Q: What does HSE06 on r2SCAN geometries give for an O atom (bonded to 2 Ga and 1 Zn; 3.90 Å from the defect) at an O vacancy holding one H (charge +1; as H on metal; the missing O was bonded to 2 Ga and 1 Zn; nearest metals Zn at 1.9 Å, Ga at 2.0 Å, Ga at 3.1 Å, Zn at 3.3 Å and Zn at 3.5 Å) in amorphous Ga-Zn-O with Ga:Zn = 1:1 (remark: such values missed their lab check; a learned potential made the glass)?
A: The ¹⁷O C_Q is 5.16 MHz.

Q: What does HSE06 on r2SCAN geometries give for an O atom (bonded to 1 In and 2 Ga; 3.38 Å from the defect) at an O vacancy (charge +2; the missing O was bonded to 3 Ga; nearest metals Ga at 1.7 Å, Ga at 2.3 Å, Ga at 2.3 Å, Ga at 3.4 Å and Ga at 3.6 Å) in amorphous phase of In-Ga-Zn-O with 1:4:1 cation stoichiometry (remark: such values missed their lab check; a learned potential made the glass; the sign means little, as η is near 1)?
A: The ¹⁷O C_Q is -3.19 MHz.

Q: What does DFT-r2SCAN give for an O atom (bonded to 1 In and 2 Ga at 1.82 to 2.19 Å) in amorphous In-Ga-O with In:Ga = 1:2 (pristine, quenched model 4) (remark: such values missed their lab check; a learned potential made the glass)?
A: The ¹⁷O C_Q is 6.14 MHz and the EFG asymmetry parameter η is 0.27.

Task: estimate the LAK on r2SCAN geometries result for an O atom (bonded to 2 In and 1 Ga; 3.12 Å from the defect) at an O vacancy (charge 0; the missing O was bonded to 3 In and 1 Ga; nearest metals In at 2.0 Å, In at 2.1 Å, In at 2.1 Å, Ga at 2.3 Å and Ga at 4.0 Å) in amorphous In-Ga-O with In:Ga = 2:1 (remark: such values missed their lab check; a learned potential made the glass; it may ionize in a larger cell).
Answer: ¹⁷O C_Q 3.95 MHz

Q: What does DFT-r2SCAN give for an O atom (bonded to 1 Ga and 2 Zn; 2.67 Å from the defect) at an O vacancy holding one H (charge +1; as H on metal; the missing O was bonded to 2 In and 1 Ga; nearest metals Ga at 1.9 Å, In at 1.9 Å, In at 2.5 Å, Ga at 2.9 Å and Zn at 3.0 Å) in amorphous phase of In-Ga-Zn-O with 2:3:1 cation stoichiometry (remark: such values missed their lab check; a learned potential made the glass)?
A: The ¹⁷O C_Q is 5.76 MHz and the EFG asymmetry parameter η is 0.64.

Q: What does DFT-r2SCAN give for an O atom (bonded to 1 In, 1 Ga and 1 Zn; 3.38 Å from the defect) at interstitial H (charge -1; as a hydroxyl; nearest metals In at 2.5 Å, Zn at 2.7 Å, Zn at 2.7 Å, In at 3.6 Å and Ga at 3.6 Å) in amorphous InGaZnO4 of low density (4.75 g/cm³) (remark: such values missed their lab check; a learned potential made the glass; metals trap two of the electrons, and in HSE06 such forms are almost never as stable as charge +1)?
A: The ¹⁷O C_Q is 5.87 MHz and the EFG asymmetry parameter η is 0.37.

Q: What does DFT-r2SCAN give for an O atom (bonded to 3 In and 1 Zn; 3.20 Å from the defect) at an O vacancy with one H 3.1 Å away (charge -1; as H on metal; the missing O was bonded to 3 In; the metals nearest to the vacant site are In at 1.5 Å, In at 2.1 Å, In at 2.4 Å, Zn at 2.4 Å and In at 3.6 Å) in amorphous In-Zn oxide (In:Zn = 2:1) (remark: such values missed their lab check; a learned potential made the glass; it may ionize in a larger cell; metals trap two of the electrons, and in HSE06 such forms are almost never as stable as charge +1; includes a lasting rearrangement of the glass)?
A: The ¹⁷O C_Q is -3.40 MHz and the EFG asymmetry parameter η is 0.40.

Q: What does LAK on r2SCAN geometries give for an O atom (bonded to 2 In and 1 Ga; 3.37 Å from the defect) at interstitial H (charge +1; as a hydroxyl; nearest metals Ga at 2.4 Å, Ga at 2.4 Å, In at 2.8 Å, In at 2.9 Å and Ga at 3.0 Å) in amorphous In-Ga-O with In:Ga = 1:1 (remark: such values missed their lab check; a learned potential made the glass; includes a lasting rearrangement of the glass)?
A: The ¹⁷O C_Q is 3.92 MHz.

Task: estimate the HSE06 on r2SCAN geometries result for an O atom (bonded to 2 In and 2 Zn; 3.01 Å from the defect) at an O vacancy with one H 2.3 Å away (charge -1; as H on metal; the missing O was bonded to 1 In and 3 Zn; the metals nearest to the vacant site are In at 1.9 Å, Zn at 2.0 Å, Zn at 2.2 Å, Zn at 2.2 Å and In at 3.0 Å) in amorphous In-Zn-O with In:Zn = 1:1 (remark: such values missed their lab check; a learned potential made the glass; it may ionize in a larger cell; metals trap two of the electrons, and in HSE06 such forms are almost never as stable as charge +1).
Answer: ¹⁷O C_Q 2.04 MHz

Q: What does LAK on r2SCAN geometries give for an O atom (neighbours Ga at 1.86 Å (which has 3 O), Ga at 1.91 Å (5 O), Ga at 1.96 Å (5 O); 2.92 Å from the defect) at interstitial H (charge -1; as H on metal; nearest metals Ga at 1.5 Å, Ga at 2.5 Å, Ga at 2.8 Å, Ga at 2.9 Å and Ga at 2.9 Å) in amorphous Ga-Zn oxide (Ga:Zn = 5:1) (remark: such values missed their lab check; a learned potential made the glass; usually not the lowest form at this charge; includes a lasting rearrangement of the glass; the sign means little, as η is near 1)?
A: The ¹⁷O C_Q is -3.93 MHz and the EFG asymmetry parameter η is 0.94.

Q: What does DFT-r2SCAN give for an O atom (bonded to 2 In, 1 Ga and 1 Zn; 3.97 Å from the defect) at interstitial H (charge -1; as a hydroxyl; nearest metals In at 2.6 Å, In at 2.6 Å, Ga at 2.7 Å, In at 2.7 Å and Ga at 3.0 Å) in amorphous In-Ga-Zn oxide (In:Ga:Zn = 3:2:1) (remark: such values missed their lab check; a learned potential made the glass; it may ionize in a larger cell; metals trap two of the electrons, and in HSE06 such forms are almost never as stable as charge +1; the sign means little, as η is near 1)?
A: The ¹⁷O C_Q is -3.33 MHz and the EFG asymmetry parameter η is 0.93.

Q: What does DFT-r2SCAN give for an O atom (of a hydroxyl; neighbours Zn at 1.89 Å (which has 4 O), Zn at 1.89 Å (4 O); H at 0.992 Å; 0.99 Å from the defect) at interstitial H (charge +1; as a hydroxyl; nearest metals Zn at 2.3 Å, Ga at 2.4 Å, Zn at 2.5 Å, Ga at 2.7 Å and Ga at 3.2 Å) in amorphous Ga-Zn-O with Ga:Zn = 2:1 (remark: such values missed their lab check; a learned potential made the glass; includes a lasting rearrangement of the glass)?
A: The ¹⁷O C_Q is 5.72 MHz and the EFG asymmetry parameter η is 0.61.